{"compound": "perovskite FeCaO3", "space_group": "#62", "method": "HSE06", "magnetic moment per atom [μB/atom]": 0.8}
{"compound": "Co5Fe", "space_group": "#189", "system": "(10-10)-oriented surface, film 3.7 angstroms in thickness", "method": "r2SCAN", "magnetic moment per atom [μB/atom]": 2.1}
{"compound": "CoPt", "space_group": "P-3m1", "method": "PBEsol", "magnetic moment per atom [μB/atom]": 1.0, "lab value": "CoPt (tetragonal, P4/mmm): saturation moment per atom 1.18 μB"}
{"compound": "Hf4Fe", "space_group": "I4/m", "system": "(100) surface, 3.8 Å film", "method": "r2SCAN", "magnetic moment per atom [μB/atom]": 0.3}
{"compound": "Ru2Ir2Co", "space_group": "R3m", "method": "SOGGA", "magnetic moment per atom [μB/atom]": 0.3}
{"compound": "CuMn4S8", "space_group": "#216", "system": "(001)-oriented surface, film 4.6 angstroms in thickness", "method": "PBEsol", "remark": "not the ground state", "magnetic moment per atom [μB/atom]": 0.4}
{"compound": "MnCrIr6", "space_group": "P-6m2", "method": "LDA", "magnetic moment per atom [μB/atom]": 0.3}
{"compound": "CrTi2Zr2N5", "space_group": "#139", "system": "(110)-oriented surface, film 4.4 angstroms in thickness", "method": "r2SCAN", "magnetic moment per atom [μB/atom]": 0.3}
{"compound": "H2V2O5", "space_group": "#12", "method": "r2SCAN", "magnetic moment per atom [μB/atom]": 0.2}
{"compound": "BaCrS3", "space_group": "P63/mmc", "system": "(10-10) surface, 11.4 Å film", "method": "HSE06", "magnetic moment per atom [μB/atom]": 0.4}
{"compound": "Al3Ni3Co", "space_group": "#44", "system": "(100)-oriented surface, film 5.3 angstroms in thickness", "method": "r2SCAN+rVV10", "magnetic moment per atom [μB/atom]": 0.3}
{"compound": "FeBi2SnO6", "space_group": "P21/c", "system": "(010) surface, 9.0 Å film", "method": "r2SCAN", "magnetic moment per atom [μB/atom]": 0.4}
{"compound": "MnCoGa", "space_group": "I4mm", "method": "r2SCAN", "magnetic moment per atom [μB/atom]": 1.7}
{"compound": "MnFe2", "space_group": "Fmmm", "system": "(001) surface, 11.9 Å film", "method": "LDA", "magnetic moment per atom [μB/atom]": 1.7}
{"compound": "ordered MnCoSi0.5Ge0.5", "space_group": "#187", "system": "(11-20)-oriented surface, film 6.0 angstroms in thickness", "method": "LDA", "magnetic moment per atom [μB/atom]": 1.0}
{"compound": "ordered Co2Si0.75Ge0.25", "space_group": "#6", "method": "HSE06", "remark": "doubtful: the cells may be in different spin or electronic states, so their differences needn't come from the stated change", "magnetic moment per atom [μB/atom]": 0.7}
{"compound": "VBaF6", "space_group": "#148", "method": "WC", "magnetic moment per atom [μB/atom]": 0.1}
{"compound": "Fe2ZrSi2", "space_group": "I4/mmm", "system": "(100) surface, 7.6 Å film", "method": "PBEsol", "magnetic moment per atom [μB/atom]": 0.2}
{"compound": "AlPt2Co3", "system": "(110) slab, ~8 Å thick ({110} of the parent tetragonal lattice), outermost Al replaced by Cu", "method": "PBEsol", "magnetic moment per atom [μB/atom]": 0.9}
{"compound": "MoFr2OCl5", "space_group": "#107", "method": "PBEsol+SOC", "magnetic moment per atom [μB/atom]": 0.1}
{"compound": "Ni2FeCa4C5", "space_group": "#12", "method": "LDA", "remark": "not the ground state", "magnetic moment per atom [μB/atom]": 0.1}
{"compound": "AlPrGe", "space_group": "#109", "system": "(110)-oriented surface, film 4.4 angstroms in thickness", "method": "PBEsol", "magnetic moment per atom [μB/atom]": 0.8}
{"compound": "BiCoTlCl6", "space_group": "#149", "system": "(11-20)-oriented surface, film 10.0 angstroms in thickness", "method": "HSE06", "magnetic moment per atom [μB/atom]": 0.3}
{"compound": "GdB2", "space_group": "P6/mmm", "method": "PBEsol+U", "magnetic moment per atom [μB/atom]": 2.4}